| Formula | Space group | System | Method | Remark | Result | experiment |
|---|---|---|---|---|---|---|
| CuAs2O6 | P-1, #2 | -1.6% uniaxial strain along [010] | rev-vdW-DF2 | - | V/N 13.8 A^3/atom | - |
| InB3NP3 | Pm, #6 | on the lattice of GaB3NP3 | PBEsol | - | density of states N(E) averaged over approximately EF ± 0.2 eV 0.182 states/eV per atom | - |
| Hg2Cd2SeTe3 | P3m1, #156 | - | MACE-MPA-0 (machine-learned potential) | - | V/N 35.5 A^3/atom | - |
| ZrNi2Sb | Fm-3m | - | PBEsol | - | E_form -0.46 eV/atom | - |
| 6R-TaSe2 | - | +1% biaxial strain in the (0001) plane | HSEsol | - | density of states N(E) averaged over approximately EF ± 0.2 eV 0.493 states/eV per atom | - |
| Fe4CoPd2Ni | P4/mmm | - | PBEsol | - | density of states N(E) averaged over approximately EF ± 0.2 eV 0.850 states/eV per atom; spin polarization near the Fermi level -58.36 %; maximum atom-resolved spin moment 2.690 μB; MCA energy (positive for easy-axis anisotropy) 0.034 meV/atom; magneto-crystalline anisotropy energy (MAE) per volume (positive values favour an easy axis) 0.448 MJ/m³; orbital contribution to the magnetic moment of the most magnetic element 0.057 μB | - |
| Ru2PtNiN | P4/mmm, #123 | at 10 GPa | r2SCAN | - | density of states N(E) averaged over approximately EF ± 0.2 eV 1.151 states/eV per atom; shear modulus (VRH average) 117.0 GPa; isotropic Young's modulus in the Voigt–Reuss–Hill (VRH) scheme 314.0 GPa; single-crystal elastic constant C11 573.5 GPa; single-crystal elastic constant C12 237.4 GPa; single-crystal elastic constant C13 231.5 GPa | - |
| Ti2TlN | R3m, #160 | - | vdW-DF2 | - | density of states N(E) averaged over approximately EF ± 0.2 eV 0.628 states/eV per atom; Fermi velocity averaged over the Fermi surface 2.420 10⁵ m/s | - |
| ZrNi2Si | P63/mmc | - | r2SCAN | - | E_form -0.77 eV/atom | - |
| double perovskite Ba2ScNbO6 | - | - | PBEsol | doubtful | orientationally averaged effective hole mass (harmonic average) 1.381 mₑ | - |
| MgScBi | P4/nmm, #129 | - | PET-OMat-S (machine-learned potential) | - | bulk modulus 41 GPa | - |
| Cs2O | R-3m, #166 | - | HSE06+D3(BJ) | - | calculated smallest valence-to-conduction band gap at the same k-point 2.671 eV | - |
| ZrTiGe | P-62m | at 10 GPa | PBEsol | - | V/N 17.0 A^3/atom | - |
| PtS | P42/mmc | +1.5% biaxial strain in the (001) plane, other dimensions held | GFN1-xTB (tight binding) | doubtful: it relaxed to a cell whose proportions differ from the given one's by over 8% | calculated bandgap energy 0.00 eV | PtS (tetragonal, B17, P42/mmc): band gap = 0.64 eV (polycrystal, thermal gap, p-type) |
| CdTe | P6422 | - | r2SCAN | - | single-crystal elastic constant C33 75.44 GPa; single-crystal elastic constant C44 19.95 GPa; ν_VRH 0.322; longitudinal sound velocity vl (polycrystalline) 3.325 km s⁻¹; transverse acoustic velocity vT in polycrystalline form 1.704 km s⁻¹; Debye characteristic temperature from elastic data 180.6 K | CdTe (sphalerite, F-43m): Debye temperature = 164 K (0 K); CdTe (zincblende, F-43m): Poisson's ratio = 0.41, longitudinal speed of sound = 3.4 km/s (300 K), transverse speed of sound = 1.7 km/s (300 K) |
| Sc3GeN | Pm-3m, #221 | - | N12 | - | min. optical phonon freq. at Γ (imag. as negative) 141.1 cm⁻¹ | - |